Computed values

Task: estimate the MACE-MPA-0 (machine-learned potential) result for orthorhombic perovskite barium lead oxide (initial structure: C2/m).
Answer: energy of formation -1.85 eV per atom

Task: estimate the PBEsol result for HfZrO4 (hafnium zirconate) (Cm).
Answer: energy of formation -3.54 eV per atom

Task: estimate the LDA result for Al2Ni3Pt3 (Pmmm) (remark: doubtful: it includes the strain energy of another functional's geometry).
Answer: energy of formation -0.59 eV per atom

Q: What does r2SCAN+SOC give for ThAl4C4 (I4/m) (remark: doubtful: it includes the strain energy of another functional's geometry)?
A: The energy of formation is -0.39 eV per atom.

Task: estimate the r2SCAN result for Zn3Cd2S3Se2 (R3m).
Answer: energy of formation -0.84 eV per atom

Q: What does PET-OMat-S (machine-learned potential) give for zinc blende indium mononitride?
A: The energy of formation is 0.04 eV per atom.
In experiments on InN (P63mc), the formation enthalpy is -17 kJ/mol.

Task: estimate the PBE result for ZrSi4C5 (R3m).
Answer: energy of formation -0.12 eV per atom

Task: estimate the PBE result for NiNa2O2 (Immm).
Answer: energy of formation -1.18 eV per atom

Task: estimate the MACE-MPA-0 (machine-learned potential) result for PbSn3O8 (Cmmm).
Answer: energy of formation -1.60 eV per atom

Task: estimate the rev-vdW-DF2 result for ZnEu2Se3 (I4/mmm).
Answer: energy of formation -1.47 eV per atom

Q: What does PET-OMat-S (machine-learned potential) give for Pd2Co2Si3Ge (Pm)?
A: The energy of formation is -0.42 eV per atom.

Task: estimate the MS2 result for SnPt2ZrS8 (P2) (remark: doubtful: it includes the strain energy of another functional's geometry).
Answer: energy of formation -0.69 eV per atom

Q: What does PBE give for MgZnO2 (P3m1)?
A: The energy of formation is -2.05 eV per atom.

Task: estimate the revTPSS result for Fe3Sn (P63/mmc) (remark: doubtful: it includes the strain energy of another functional's geometry).
Answer: energy of formation -0.04 eV per atom

Task: estimate the PBE+U result for Na3Ag3NiO4 (P63mc).
Answer: energy of formation -0.87 eV per atom

Q: What does r2SCAN+D3(BJ) give for Ba2AlTaO6 (Fm-3m) (started as Fm-3m)?
A: The energy of formation is -3.35 eV per atom.